DFT results

The $\mathrm{Cl_{S}}$–$\mathrm{Ti_{Mo}}$ complex in 2H-molybdenum disulfide (2H polytype, at the measured lattice, charge -1, atom: Cl with 1 Ti at 2.47 Å, 2 Mo at 2.47 Å and 2 S at 3.12 to 3.18 Å, part of the defect) was studied in PBEsol ΔSCF on r2SCAN geometries (remark: such values missed their lab check, which had only other elements), where its Cl 2p core-level shift with respect to Cl_S in the +1 charge state equals -1.10 eV.